Calculated properties

Task: estimate the rVV10 result for a neutral Sb vacancy in U2SbN2 (space group I4/mmm) (25-atom cell).
Answer: DOS within ~0.4 eV of E$_F$ 1.428 states/eV per atom, degree of spin polarisation around E$_F$ 84.65 %, total magnetization of the cell 17.8 μ_B and largest single-site spin moment (m$_{max}$) 1.337 μ_B